{"formula": "α-cristobalite SiO2(101) surface with 4.9 single silanol groups per nm²", "case": "Si atom (in C4H13N2O3Si; bonded to H and 2 N, and to O of the surface) of the adsorbed product of the step O-SiH(NMe2)2* + O3 → O-SiH(NMe2)(NMeCH2-OOOH)* (earlier: SiH(NMe2)3 binds at O-H and loses NMe2 as HNMe2), at a coverage of 0.61/nm²", "xc": "r2SCAN+rVV10", "remark": "the product may have lower forms", "bond length Si-H [Å]": 1.48, "shortest bond length Si-N [Å]": 1.72, "longest bond length Si-N [Å]": 1.75, "bond length Si-O (to the surface) [Å]": 1.63, "height above the adsorbate-free surface's top heavy atom [Å]": 1.6}
{"formula": "β-Si3N4(0001) with 6.0 Si-H and 6.0 NH per nm²", "case": "surface Si atom (bonded to H and 2 N, and to O of the adsorbate; 0.1 Å below the adsorbate-free surface's top heavy atom) beside reacted O3 (split into OH (with H from the slab, on Si), O (on Si) and O (on N)), at a coverage of 0.67/nm²", "xc": "r2SCAN+rVV10", "remark": "other products may be lower", "bond length Si-H [Å]": 1.47, "shortest bond length Si-N [Å]": 1.72, "longest bond length Si-N [Å]": 1.76, "bond length Si-O (to the adsorbate) [Å]": 1.61}
{"formula": "bare Ir(111)", "case": "Si atom (in SiH; bonded to H, and to 3 Ir of the surface) of the adsorbed product of the step SiH3* → SiH2* + H* (earlier: SiH4 dissociates at its bond to H), coverage 0.98 per nm²", "xc": "r2SCAN+rVV10", "remark": "one H had left the Si atom beforehand, which the equation doesn't show; the product may have lower forms", "bond length Si-H [Å]": 1.48, "shortest bond length Si-Ir (to the surface) [Å]": 2.30, "longest bond length Si-Ir (to the surface) [Å]": 2.34, "height above the adsorbate-free surface's top heavy atom [Å]": 1.8}